Formula  Case  Functional  Remark  Result
the reaction MoO(C2H5)F3* → MoO(C2H4)F3* + H* on Mo(110)  -  rev-vdW-DF2  -  length of the breaking C-H bond in the transition state 1.45 angstrom; magnitude of the imaginary vibrational wavenumber at the saddle point, slab kept rigid 712 cm-1; Q_ads^TS (Bader, net) -2.05 e; ZPE difference between transition state and initial state -0.11 eV
reaction cyclo[CH2CH2CH2CH2CH2CH]* → cyclo[CH2CH2CH2CH2CHCH]* + H* on Si-terminated C49-TiSi2(021) (axes a < c < b)  -  rev-vdW-DF2  -  length of the breaking C-H bond in the transition state 1.90 angstrom; magnitude of the imaginary vibrational wavenumber at the saddle point, slab kept rigid 455 cm-1; Q_ads^TS (Bader, net) -1.34 e; ZPE difference between transition state and initial state -0.19 eV
EtCp + O → cyclo[C(CHCH3)CHCHCHCH] + OH (all species adsorbed on Ir(111))  -  rev-vdW-DF2  the barrier may be too low, as DFT didn't follow the whole path  length of the breaking C-H bond in the transition state 1.43 angstrom; length of the forming H-O bond in the transition state 1.15 angstrom; magnitude of the imaginary vibrational wavenumber at the saddle point, slab kept rigid 870 cm-1; Q_ads^TS (Bader, net) -0.67 e; ZPE difference between transition state and initial state -0.14 eV
H-elimination step cyclo[CH2CH2CH2CHCH]* → cyclo[CH2CH2CHCHCH]* + H* on an Ni(111) slab  -  rev-vdW-DF2  -  length of the breaking C-H bond in the transition state 1.48 angstrom; magnitude of the imaginary vibrational wavenumber at the saddle point, slab kept rigid 870 cm-1; Q_ads^TS (Bader, net) -0.24 e; ZPE difference between transition state and initial state -0.16 eV
H-elimination step cyclo[C(CH2CH3)CH(O)CHCHCHCH]* → cyclo[C(CH2CH2)CH(O)CHCHCHCH]* + H* on an Ru(10-11) slab  -  rev-vdW-DF2  -  length of the breaking C-H bond in the transition state 1.55 angstrom; magnitude of the imaginary vibrational wavenumber at the saddle point, slab kept rigid 997 cm-1; Q_ads^TS (Bader, net) -1.08 e; ZPE difference between transition state and initial state -0.16 eV
CH3C(CH2)CH3* dissociation to CH3C(CH)CH3* + H* on the (110) face of the γ phase of TiAl, Al-terminated  -  rev-vdW-DF2  -  length of the breaking C-H bond in the transition state 1.56 angstrom; magnitude of the imaginary vibrational wavenumber at the saddle point, slab kept rigid 1008 cm-1; Q_ads^TS (Bader, net) -1.79 e; ZPE difference between transition state and initial state -0.24 eV
surface reaction CHCHCHCCHO* + O* ⟶ CHCHCHCCO* + OH* on the Cu(111) slab  -  rev-vdW-DF2  -  length of the breaking C-H bond in the transition state 1.36 angstrom; length of the forming H-O bond in the transition state 1.27 angstrom; magnitude of the imaginary vibrational wavenumber at the saddle point, slab kept rigid 1554 cm-1; Q_ads^TS (Bader, net) -1.75 e; ZPE difference between transition state and initial state -0.19 eV
cyclo[CCHCHCHCH](a) → cyclo[CCCHCHCH](a) + H(a) step on a Mo3Si(110) slab with Si termination  -  rev-vdW-DF2  -  length of the breaking C-H bond in the transition state 1.60 angstrom; magnitude of the imaginary vibrational wavenumber at the saddle point, slab kept rigid 891 cm-1; Q_ads^TS (Bader, net) -1.50 e; ZPE difference between transition state and initial state -0.15 eV
the reaction Rh(CH2CHCH2)3* → Rh(CH2CHCH2)2(CH2CHCH)* + H* on Rh(111) precovered with 5.1 O per nm²  1.57 nm² cell  rev-vdW-DF2  -  length of the breaking C-H bond in the transition state 1.66 angstrom; magnitude of the imaginary vibrational wavenumber at the saddle point, slab kept rigid 745 cm-1; Q_ads^TS (Bader, net) 0.38 e; ZPE difference between transition state and initial state -0.16 eV
reaction Ni(EtCp)2* → Ni(cyclo[C(CHCH3)CHCHCHCH])(EtCp)* + H* on Al/Ni-terminated NiAl(110) precovered with 12.2 Al per nm²  surface cell area 1.64 nm²  rev-vdW-DF2  -  length of the breaking C-H bond in the transition state 1.79 angstrom; magnitude of the imaginary vibrational wavenumber at the saddle point, slab kept rigid 419 cm-1; Q_ads^TS (Bader, net) -1.43 e; ZPE difference between transition state and initial state -0.15 eV
reaction CH* → C* + H* on Si-terminated MnP-type RhSi(011) (axes b < a < c)  -  rev-vdW-DF2  -  length of the breaking C-H bond in the transition state 1.65 angstrom; magnitude of the imaginary vibrational wavenumber at the saddle point, slab kept rigid 866 cm-1; Q_ads^TS (Bader, net) -1.48 e; ZPE difference between transition state and initial state -0.13 eV
the reaction CH3CCH2* → CH2CCH2* + H* on Si-terminated NiSi2(111)  -  rev-vdW-DF2  -  length of the breaking C-H bond in the transition state 1.48 angstrom; magnitude of the imaginary vibrational wavenumber at the saddle point, slab kept rigid 978 cm-1; Q_ads^TS (Bader, net) -1.44 e; ZPE difference between transition state and initial state -0.16 eV